First-principles data

Task: estimate the HSE06 result for AgSbSe₂ (silver antimony selenide) [R3̄m].
Answer: calculated band gap 0.2 eV
As measured, AgSbSe2 (Fm-3m) has a band gap of 0.58 eV (298 K).

Q: What does r2SCAN give for a Mg1 Pb1 Rb6 S12 Sc4(032̄) slab [P1̄]?
A: The γ_surf is 0.3 J m-2.